DFT results

| crystal | space group | theory | E_form [eV/atom] |
|---|---|---|---|
| Na2Ca11Mg21Ga2O36 | P3m1 | PBE0 | -2.69 |